Simulation summary

Task: estimate the r2SCAN result for a Ga atom (bonded to 5 O; to 6 O without the defect; 2.08 Å from the defect) at an O vacancy (charge +2; the missing O was bonded to 1 In, 1 Ga and 1 Zn; nearest metals Ga at 2.1 Å, Zn at 2.1 Å, In at 2.5 Å, Ga at 3.0 Å and Zn at 3.4 Å) in a-InGaZnO<sub>4</sub> (remark: not checked against measurements; a learned potential made the glass; without the cell's charged background, about 0.2 eV higher per unit of positive charge; with the core hole its sign may differ).
Answer: Ga 1s XPS binding energy shift (initial-state approximation) referenced to the mean of all Ga sites in the defect-free film 0.23 eV and initial-state ΔBE(Ga 1s) vs. the same atom without the defect 0.69 eV